Calculated properties

Compound & Space group & Case & Functional & Remark & Result \\
\hline
NiCO$_{5}$ & P1 & $\mathrm{O_{i}}$[0], pure-element reservoirs, 35-atom supercell & DFT-r2SCAN & doubtful: it includes the strain energy of another functional's geometry & ΔE$_{f}$ 1.50 eV \\
alpha-Ga2O3 & R-3c & Be substituting for Ga, 1 in 16 & EV93 & - & M$_{tot}$ per cell 0.996 μB; highest spin magnetic moment among all atomic sites 0.166 μB \\
RbMgMnCl$_{6}$ & C2 & - & PBEsol+DMFT & - & largest persistent d-electron local moment in the paramagnet 4.066 μB; max. instantaneous d moment 4.150 μB \\
TaW2Mo & P4mm & - & DFT-PBEsol & - & stiffness matrix element C13 183.8 GPa; stiffness matrix element C33 478.3 GPa; stiffness matrix element C44 116.1 GPa; Poisson's ratio (Voigt–Reuss–Hill average) 0.305; speed of sound (longitudinal, polycrystalline) 5.207 km/s; shear sound speed (polycrystalline) 2.760 km/s \\
Ca$_{3}$PtPd$_{2}$Ni$_{6}$ & C2/m & $\mathrm{Au_{Ni}}$, 1/18 substitution & DFT-r2SCAN & - & cell parameter a 8.792 Å; b-axis lattice constant 5.033 Å; unit-cell edge length c 9.045 Å; average nearest-neighbor distance at the 7-coordinate dopant site 2.659 Å; per-atom volume change ΔV/V$_{0}$ 1.564 % \\
Gd2S3-type scandium oxide & - & (100) slab, slab thickness = 8.4 Å & DFT-r2SCAN & - & ionization potential 6.74 eV \\
V2O3 & R-3 & Ti substituting for V (site 2 of 3), 25% Ti & DFT-r2SCAN & doubtful: it relaxed to a cell whose proportions differ from the given one's by over 8% & average DOS within approximately ±0.4 eV of the Fermi level 0.398 states/eV per atom; spin polarization ratio near the Fermi energy 96.99 %; M$_{tot}$ per cell 7 μB; highest spin magnetic moment among all atomic sites 1.945 μB \\
SrAgCu & - & (11-20) film, about 11 Å thick, with Cd for the outermost Ag & HISS & - & computed band gap E$_{g}$ 0.00 eV \\
tetragonal yttrium oxychloride & P4/nmm & $\mathrm{Li_{i}}$[0], pure-element reservoirs, 24-atom supercell & DFT-r2SCAN & - & ΔE$_{f}$ 2.54 eV \\
Hf$_{4}$MoPd & P4/mmm & (110) slab, slab thickness = 11.7 Å & DFT-r2SCAN & - & E$_{surf}$ 1.89 J/m^2 \\
Ga$_{5}$NP$_{2}$As$_{2}$ & Imm2 & $\mathrm{V_{Ga}}$[0] (next to 1 As and 3 P), 30-atom host supercell & DFT-HSE06 & - & computed maximum bandgap in the neighbourhood of the Fermi energy 0.995 eV; computed highest occupied to lowest unoccupied eigenvalue gap 0.000 eV \\
MgSnP & P4/nmm & (100) surface, 8.8 Å film & DFT-HSE06 & doubtful: it includes the strain energy of another functional's geometry & E$_{surf}$ 0.48 J/m^2 \\